Simulation summary

interface of InP with Hg0.1875Mg0.8125Se, (110) orientation, at the in-plane lattice constant of InP / HSE06 + SOC / valence band offset ΔEv (positive if lower in the second layer): 0.810 eV / computed bandgap of the first layer: 1.38 eV / computed bandgap of the second layer: 2.46 eV
interface of Hg0.125Zn0.8125Mg0.0625Te with Al0.125Ga0.875P0.125Sb0.875, (110) orientation, at the in-plane lattice constant of GaSb / HSE06 + SOC / valence band offset ΔEv (positive if lower in the second layer): -0.591 eV / computed bandgap of the first layer: 1.62 eV / computed bandgap of the second layer: 0.588 eV
interface of PbHfO3 with BiAl0.5Y0.5O3, (001) orientation, at the in-plane lattice constant of KTa0.75Nb0.25O3 / a dielectric-dependent hybrid + SOC / valence band offset ΔEv (positive if lower in the second layer): 0.311 eV / computed bandgap of the first layer: 3.05 eV / computed bandgap of the second layer: 3.59 eV
Si0.09375Ge0.90625/Zn0.375Cd0.25Mg0.375S on Ge(110) / HSE06 + SOC / valence band offset ΔEv (positive if lower in the second layer): 2.49 eV / computed bandgap of the first layer: 0.749 eV / computed bandgap of the second layer: 3.19 eV
interface of ZnO with Mg0.0625Zn0.9375O, (10−10) orientation, at the in-plane lattice constant of ZnO / HSE06 + SOC (remark: this method failed a lab check: barrier for holes) / valence band offset ΔEv (positive if lower in the second layer): 0.0517 eV
interface of ZnTe with AlAs0.3125Sb0.6875, (110) orientation, at the in-plane lattice constant of InAs / HSE06 + SOC / valence band offset ΔEv (positive if lower in the second layer): -0.311 eV / computed bandgap of the first layer: 1.99 eV / computed bandgap of the second layer: 1.48 eV
interface of Si0.09375Ge0.90625 with Zn0.6875Cd0.3125S, (110) orientation, at the in-plane lattice constant of Ge / HSE06 + SOC / valence band offset ΔEv (positive if lower in the second layer): 1.99 eV / computed bandgap of the first layer: 0.749 eV / computed bandgap of the second layer: 2.57 eV
Ge/Al0.625Ga0.375As on Ge(110) / HSE06 + SOC / valence band offset ΔEv (positive if lower in the second layer): 0.996 eV / computed bandgap of the first layer: 0.716 eV / computed bandgap of the second layer: 1.95 eV
interface of K0.5Ag0.5NbO3 with BaTiO3, (001) orientation, at the in-plane lattice constant of K0.5Ag0.5NbO3 / a dielectric-dependent hybrid + SOC / valence band offset ΔEv (positive if lower in the second layer): 0.0492 eV / computed bandgap of the first layer: 2.73 eV / computed bandgap of the second layer: 3.20 eV
interface of β-In0.5Ga1.5O3 with β-In0.25Ga1.75O3, (−201) orientation, at the in-plane lattice constant of β-In0.5Ga1.5O3 / a dielectric-dependent hybrid + SOC (remark: this method failed a lab check: barrier for holes) / valence band offset ΔEv (positive if lower in the second layer): 0.119 eV
interface of β-Ga2O3 with β-Al1.25Ga0.75O3, (010) orientation, at the in-plane lattice constant of β-Al1.25Ga0.75O3 / a dielectric-dependent hybrid + SOC (remark: this method failed a lab check: barrier for holes) / valence band offset ΔEv (positive if lower in the second layer): 0.0649 eV
interface of BiGaO3 with KTaO3, (001) orientation, at the in-plane lattice constant of KTaO3 / a dielectric-dependent hybrid + SOC / valence band offset ΔEv (positive if lower in the second layer): 0.976 eV / computed bandgap of the first layer: 2.97 eV / computed bandgap of the second layer: 3.78 eV